Task: estimate the rVV10 result for SrMgHfTiO6 in No. 25.
Answer: mean electron effective mass 0.83 electron masses

Task: estimate the r²SCAN+D3(BJ) result for ordered GaTe0.5Se0.5 in No. 164 (remark: doubtful).
Answer: mean electron effective mass 0.14 electron masses